DFT results

| crystal | symmetry | method | result |
|---|---|---|---|
| SrPt4P6 | C2/c | r2SCAN | shear modulus 79 GPa; Young's modulus E 202 GPa |
| K3MoO5 | R-3m | HSE06 | calculated electronic band gap 2.63 eV |